At the r2SCAN meta-GGA level, diffusion of Si along the W(110)–TiN(111) coincidence boundary, TiN being N-terminated (matched at 14:13 surface cells, rotated by 0.8°, TiN strained by 0.8% and -2.2%) (remark: this method missed its lab check; an idealized interface) shows an energy of the segregated solute minus that at its most stable site in bulk W of -0.44 eV.
According to RPBE//r2SCAN+rVV10, the etch step (*Si)2(*SiH)SnH + H(g) → (*Si)(*SiH)SnH2 + *Si• (H• breaking the Sn-Si back bond, from the Sn side; Sn in place of the reacting Si atom) on Si(100)-(2×1), with one H on each dimer atom (1.18 nm² cell) (remark: not checked against measurements) has a reaction energy from separated reactants to product of -0.76 eV.
According to harmonic transition-state theory on optB88-vdW//rev-vdW-DF2, the dissociation of adsorbed SiClF3 into adsorbed SiF3 and Cl on F-covered, Si-terminated tetragonal WSi2(112) (9.6 F nm⁻²) (1.24 nm² cell) (remark: the same calculation in rev-vdW-DF2 missed its lab check on clean surfaces' barriers; the barrier may be too high, as the path starts above the reactants' lowest state; the surface itself rearranges; the layer rearranges into a higher form than its reference, and a lower one may exist; may include a further rebuilding of the surface) has a log10 of the unblocked reaction probability per gas-surface encounter at 300 °C (no blocking by the layer) of -18.8.
At the rev-vdW-DF2 level, SiH3 adsorbed on Si-terminated NiSi2(111) precovered with 7.8 CO per nm² (1.15 nm² cell) (remark: the layer has a lower arrangement that the search missed; the layer is metastable) shows a shortest bond between an Si atom of the adsorbate and an Si atom of the surface of 2.36 Å and a length of the longest Si-H bond within the adsorbed species of 1.50 Å.
According to PBE0-D3(BJ)/SMD//B3LYP-D4 with no outer waters, the aqueous conversion of [Ce(C5H7O2)(H2O)6]³⁺ (square antiprismatic, singlet, ligand bound by 2 carbonyl O) to [Ce(C5H7O2)(H2O)8]³⁺ (bicapped square antiprismatic, singlet, ligand bound by 2 carbonyl O) (balanced by liquid water; ligand, in any protonation state: acetylacetonate) (remark: not checked against measurements) has a standard Gibbs free energy change at 25 °C of 41.8 kJ/mol.
At the RPBE//rev-vdW-DF2 level, CH3CH(CH3)NCCH3* on Co/Si-terminated CoSi2(110) (remark: the same calculation in rev-vdW-DF2 missed its lab check) shows a ΔE_f (vs. CH4(g), NH3(g), H2(g)) of 4.97 eV.
At the HSE06 hybrid DFT level, Fe on Ga's site next to S on O's site in β-Ga2O3 (C2/m) (charge +2, spin 5/2, on the O site with 3 Ga at a mean 1.91 Å and the Ga site with 6 O at a mean 2.00 Å, about C1 symmetry, nucleus: Ga with 4 O at 1.84 to 1.86 Å, 3.37 Å from the atom with the most spin) (remark: the sign means little, as η is near 1) shows an e²qQ/h for ⁶⁹Ga of -14.0 MHz and a η_Q of 0.94.
At the G0W0@ωB97X-D3(BJ)//ωB97X-D3(BJ) level, gaseous CH2BrI (name: bromoiodomethane) shows a binding energy of the occupied level numbered 1 from the HOMO, degenerate sets counted once of 9.9 eV, a binding energy of the occupied level numbered 2 from the HOMO, degenerate sets counted once of 10.8 eV, a binding energy of the occupied level numbered 3 from the HOMO, degenerate sets counted once of 13.4 eV, a binding energy of the occupied level numbered 4 from the HOMO, degenerate sets counted once of 14.5 eV and a binding energy of the occupied level numbered 5 from the HOMO, degenerate sets counted once of 16.3 eV.